DFT results

We ran HSE06 on an O vacancy with added H near the interface of monoclinic HfO₂(001) on amorphous SiO₂ (0.6 Å into the amorphous SiO2 from interface 1) (remark: one site in one model; a metastable level; this method missed its lab check) and found that its trap energy above the monoclinic HfO₂ valence band, +1/0 transition is 5.12 eV.